crystal & symmetry & theory & net magnetic moment [μB/atom] \\
\hline
Ga2Se3 & P3m1 & r2SCAN+rVV10 & 0.0 \\